compound & space group & system & method & remark & result \\
\hline
Sn$_{2}$STe & Pm & - & DFT (PBE) & - & harmonic mean of the directional hole effective masses 0.292 m₀ \\
Be$_{10}$ZnCdO$_{12}$ & P1 & +2% biaxial strain in the (010) plane & DFT (PBE) & doubtful & harmonic mean of the directional hole effective masses 1.636 m₀ \\
MgZn3S4 & Pmm2 & +2% biaxial strain in the (001) plane & DFT (LDA) & - & harmonic mean of the directional hole effective masses 0.446 m₀; strain-induced change in total energy 3.757 meV/atom; average in-plane normal stress (+ tensile, − compressive) 1.486 GPa \\
double perovskite LiSr2ReO6 & Fm-3m & +2% uniaxial strain along [111] & r2SCAN+SOC & - & harmonic mean of the directional hole effective masses 1.668 m₀; strain-induced change in total energy 2.613 meV/atom; applied uniaxial stress (σ > 0 for tension) 3.427 GPa \\
Cu4ClI3 & Cm & at 2 GPa & DFT (PBEsol) & - & harmonic mean of the directional hole effective masses 0.463 m₀ \\
baddeleyite (zirconium oxide) & - & +1.5% biaxial strain in the (001) plane & DFT (PBE) & doubtful & harmonic mean of the directional hole effective masses 2.400 m₀ \\
Al$_{4}$P$_{3}$As & R3m & - & PBE+D3(BJ) & - & harmonic mean of the directional hole effective masses 0.348 m₀; Voigt–Reuss–Hill shear modulus 46.71 GPa; Young's modulus (Voigt–Reuss–Hill average) 118.2 GPa; second-order elastic constant C$_{11}$ 155.6 GPa; second-order elastic constant C$_{12}$ 52.92 GPa \\
Ca2HgB2O6 & R-3m & - & mBJ & doubtful & harmonic mean of the directional hole effective masses 1.484 m₀ \\